InGaZnO4 in P2/m, tungsten substituting for indium adjacent to a gallium vacancy, Ga and Zn ordered in rows, charge +2, spin 1, on the In site with 6 O at a mean 2.19 Å, about C1 symmetry by HSE06 => net spin on all the Ga atoms -0.01 electrons, net spin on all the In atoms 0.00 electrons, net spin on all the O atoms 1.98 electrons, net spin on all the W atoms 0.00 electrons, net spin on all the Zn atoms 0.04 electrons